| compound | symmetry | system | method | remark | conduction-band effective mass [m_e] |
|---|---|---|---|---|---|
| ScGeBiTe4 | - | sheet, +0.75% biaxial strain in its plane | r²SCAN | - | 0.51 |
| trigonal Ba<sub>2</sub>CoZnO<sub>2</sub>S<sub>2</sub> | P3m1 | +1.2% biaxial strain in the (0001) plane | GGA-PBEsol | doubtful: the gap is so narrow that the bands may be inverted | 6.35 |
| Zn2HgBeSe4 | R3m | +3% uniaxial strain along [0001] | r²SCAN | - | 0.10 |
| monoclinic C<sub>2</sub>F<sub>3</sub>N | P2<sub>1</sub>/c | at 1.5 GPa | rVV10 | doubtful: the cell isn't fully relaxed | 2.60 |
| orthorhombic SrO<sub>2</sub> | Pnma | - | HLE17 | doubtful: the k-points may have missed a band edge, or a crossing of bands | 1.43 |
| orthorhombic C<sub>2</sub>Cl<sub>4</sub>N<sub>3</sub>P | Cmcm | - | rVV10 | doubtful | 3.62 |
| tetragonal Na<sub>2</sub>CuCl<sub>3</sub> | I4/mmm | - | GGA-PBEsol | - | 0.36 |
| monoclinic KBiSTe | Cm | - | r²SCAN | - | 0.39 |
| trigonal Sr<sub>3</sub>Ga<sub>3</sub>Ge<sub>2</sub>TaO<sub>14</sub> | P321 | +2% biaxial strain in the (0001) plane | r²SCAN | - | 0.43 |
| rhombohedral Rb<sub>2</sub>KAu<sub>3</sub>Bi<sub>2</sub> | R-3m | +3% shear strain between [0001] and [11-20] | WC | - | 0.38 |
| tetragonal Y<sub>2</sub>NiO<sub>4</sub> | I4/mmm | - | HISS | - | 0.50 |
| monoclinic Au<sub>2</sub>HgSiS<sub>3</sub>Se | Cm | - | MVS | doubtful | 0.43 |
| monoclinic Sr<sub>2</sub>Cu<sub>2</sub>Cr<sub>2</sub>TeS<sub>5</sub> | Pm | - | SCAN+rVV10 | - | 0.82 |
| cubic Sr<sub>6</sub>SnO<sub>8</sub> | Fm-3m | - | HSE06 | - | 0.40 |
| triclinic C<sub>3</sub>H<sub>6</sub>N<sub>8</sub> | P-1 | +2% biaxial strain in the (001) plane, other dimensions held | HSE06+D3(BJ) | doubtful | 3.95 |
| K2NiF4-type Ca2GeO4 | I4/mmm | -0.75% biaxial strain in the (100) plane | PBEsol+D3 | - | 0.42 |
| orthorhombic MgV<sub>2</sub>S<sub>4</sub> | Pnnm | - | r²SCAN | doubtful | 0.99 |
| pretulite (ScPO<sub>4</sub>) | - | +2.4% uniaxial strain along [100] | GGA-PBEsol | doubtful | 4.21 |
| trigonal PbAs<sub>2</sub>O<sub>6</sub> | P-31m | - | rMS-RPBEl | - | 0.35 |
| Al4As3Sb | P-4m2 | - | GGA-PBEsol | - | 0.20 |
| tetragonal perovskite SrSnO<sub>3</sub> | - | -3% biaxial strain in the (001) plane | GGA-PBEsol | - | 0.31 |
| O1-NiO<sub>2</sub> | P-3m1 | +3% uniaxial strain along [0001], other dimensions held | mTASK | - | 1.16 |
| NaLiZnTe2 | P3m1 | -1.5% biaxial strain in the (0001) plane | mTASK | - | 0.20 |
| Ge2N2O | Cmc21 | +1.12% shear strain between [100] and [010] | GGA-PBEsol | - | 0.32 |
| monoclinic CsNaZnS<sub>2</sub> | C2/c | +3% uniaxial strain along [100] | r²SCAN | - | 0.28 |
| tetragonal Ba<sub>4</sub>SnCl<sub>10</sub> | I4/m | - | HSE06 | - | 1.84 |
| rhombohedral S<sub>7</sub>O<sub>6</sub>F<sub>30</sub> | R-3 | - | MVS | - | 2.62 |
| orthorhombic SrNb<sub>2</sub>O<sub>6</sub> | Pmma | - | r²SCAN | - | 1.10 |
| trigonal FrCu<sub>3</sub>S<sub>2</sub> | P-3m1 | - | GGA-PBEsol | - | 0.44 |
| cubic K<sub>3</sub>SeF | Pm-3m | - | SCAN | - | 0.31 |
| LiAgPb2Cl6 | R3 | - | MS1 | - | 1.40 |
| argyrodite Li<sub>6</sub>PSe<sub>5</sub>Cl | - | - | mTASK | - | 0.40 |